DFT results

third intermediate in the aqueous cleavage of the Si-N bond of Si(NHSiH3)2(OH)-NHSiH3 (a cluster model of silicon nitride) by H2SO4, 3 further explicit waters, etchant at 1 mol/L, its parts already together, associative path; at this point: adduct by B3LYP-D4/C-PCM => length of the Si–N bond to the leaving group 1.971 Å
one Fe atom on suspended single-layer 1H-TaS2 with two vertically aligned S vacancies, one per face, initial adsorption site, periodic layer of 46 atoms per supercell by rev-vdW-DF2 => adatom-side work function 5.83 eV
silicon-I, complex of substitutional B and a Na interstitial defect (B_Si–Na_i), trigonal C_3v center, charge q = 0 by RPBE at r²SCAN's lattice => shortest defect bond length d_B-Si from a single-k-point calculation in the 64-site supercell 2.065 Å, Na–B bond length at the defect (64-site supercell, single k-point) 2.360 Å
orthorhombic nickel monosilicide in #62, Au replacing Ni (Au_Ni) by DFT-r2SCAN (remark: not checked against measurements) => defect relaxation volume 9.8 Å3, formation energy sensitivity to equibiaxial tensile strain in the (001) plane, ∂E_form/∂ε -149 meV/%, formation energy change per unit tensile strain under [100] uniaxial stress -38 meV/%
alpha-quartz silica, complex of F replacing O and F replacing O (F_O–F_O), charge +1, spin 1/2, about C1 symmetry, nucleus: O with 2 Si at 1.60 to 1.63 Å, 1.6 Å from the atom with the most spin by r²SCAN on HSE06 geometries (remark: this charge is never the stable one) => ¹⁷O quadrupole coupling constant -5.62 MHz, Voronoi spin population of the atom 0.031 electrons
amorphous indium gallium oxide with an atomic In:Ga ratio of 1:1, In atom (neighbours O at 2.08, 2.09, 2.21, 2.22, 2.23 and 2.34 Å; nearest metal In at 3.14 Å; 4.95 Å from the defect) at an O vacancy (charge +1; the missing O was bonded to 3 Ga; nearest metals Ga at 1.9 Å, Ga at 2.1 Å, Ga at 2.3 Å, Ga at 3.3 Å and In at 3.4 Å) by HSE06 on r²SCAN geometries (remark: not checked against measurements; a learned potential made the glass; the structure isn't a minimum in HSE06; it may ionize in a larger cell; this method's Ga and In couplings were 30 to 70% too small in two measured radicals; the isotropic part lacks core polarization; this form is never the stable one in HSE06) => Fermi contact term for ¹¹⁵In 106 MHz, weakest principal hyperfine coupling to the indium-115 nucleus 103 MHz, ¹¹⁵In HFCC (intermediate-magnitude principal component) 103 MHz, ¹¹⁵In hyperfine coupling tensor principal component (largest in magnitude) 113 MHz
Pd (palladium) in #225, 1/2[1-10](111) slip by PBEsol on r²SCAN geometries (remark: not checked against measurements) => unstable stacking-fault energy, also relaxed sideways 253 mJ/m²
amorphous In-Ga-Zn oxide (In:Ga:Zn = 4:1:1), O atom (bonded to 2 In and 1 Ga; 3.70 Å from the defect) at an O vacancy holding one H (charge -1; as H on metal; the missing O was bonded to 4 In; nearest metals In at 1.8 Å, In at 2.0 Å, In at 2.6 Å, In at 2.8 Å and In at 3.4 Å) by HSE06 on r²SCAN geometries (remark: such values missed their lab check; a learned potential made the glass; it may ionize in a larger cell; metals trap two of the electrons, and in HSE06 such forms are almost never as stable as charge +1) => ¹⁷O C_Q 5.23 MHz